Computed values

## Cl-terminated Si(100)-(2×1), one Cl per surface dimer atom, PCl3 adsorbed, 1.18 nm² of surface per supercell
HSE06-D3(BJ)//r²SCAN+rVV10 results
remark: not checked against measurements
molecular ΔE_ads (negative for binding): -0.36 eV

## bare Cu(111), tricarbonyl(2,3-dimethylbutadiene)ruthenium adsorbed on a full inhibitor layer of 3-hexyne (bound by hexyne → C6H9* + ½ H2; 2.7 per nm²), less one molecule per cell,, 1.48 nm² cell
optB88-vdW//r²SCAN+rVV10 results
remark: not checked against measurements
molecular ΔE_ads (negative for binding): -1.02 eV